Computed values

Calculations on germanium(IV) selenide (GeSe2) (Fdd2, #43) with DFT-PBEsol yield a unit cell dimension a of 12.38 angstrom, a unit-cell parameter b of 23.57 angstrom, a lattice parameter c of 7.118 angstrom, a theoretical density of 4.422 g/cm3, an average distance from each atom to its closest neighbor of 2.371 angstrom and a mean bond length at the Se site for 2-fold coordination of 2.376 angstrom. Measurements on GeSe2 (amorphous) find a density of 4.22 g/cm³. With PBE+D3(BJ), we obtain for a zinc substitutional on indium (Zn(In)) (next to 1 In and 3 S) in In2SeS (P-6m2, #187) (6.25% Zn-doped) a unit cell dimension a of 3.946 angstrom, a lattice parameter c of 15.98 angstrom, an average bond length at the dopant site (4 nearest neighbors) of 2.448 angstrom and a relative change in mean atomic volume of -2.000 %. Calculations on MgZnO2 (Cm) with DFT-PBE yield a unit cell dimension a of 21.65 angstrom, a unit-cell parameter b of 3.302 angstrom, a lattice parameter c of 5.695 angstrom and a conventional unit-cell parameter β of 105.1 deg. Calculations on a niobium substitutional on titanium (Nb(Ti)) in titanium nickel silicide TiNiSi2 (P4/mmm, #123) (substituted fraction x = 1/8) with DFT-PBEsol yield a unit cell dimension a of 3.784 angstrom, a lattice parameter c of 3.499 angstrom, an average bond length at the dopant site (12 nearest neighbors) of 2.650 angstrom and a relative change in mean atomic volume of 0.718 %. Calculations on the barium tantalum oxide BaTaO3 (Pm-3m, #221) with DFT-PBEsol yield a unit cell dimension a of 4.083 angstrom, a theoretical density of 8.937 g/cm3, an average distance from each atom to its closest neighbor of 2.211 angstrom and a mean bond length at the Ta site for 6-fold coordination of 2.041 angstrom. With DFT-PBEsol, we obtain for a bismuth substitutional on tin (Bi(Sn)) (next to 4 Si) in SnGeSi3 (Cm, #8) (substituted fraction x = 1/6) a unit cell dimension a of 13.30 angstrom, a unit-cell parameter b of 4.045 angstrom, a lattice parameter c of 9.900 angstrom, an average bond length at the dopant site (4 nearest neighbors) of 2.687 angstrom and a relative change in mean atomic volume of 0.660 %. With DFT-r2SCAN, we obtain for a silver substitutional on magnesium (Ag(Mg)) in β-dimagnesium silicide (substituted fraction x = 1/32) a unit cell dimension a of 6.330 angstrom, an average bond length at the dopant site (4 nearest neighbors) of 2.769 angstrom and a relative change in mean atomic volume of -0.394 %. Calculations on Bi substituting for Zr in ZrO2 (P42/nmc) (1 in 8) with DFT-PBEsol yield a unit cell dimension a of 3.615 angstrom, a lattice parameter c of 5.242 angstrom, an average bond length at the dopant site (4 nearest neighbors) of 2.209 angstrom and a relative change in mean atomic volume of 3.218 %.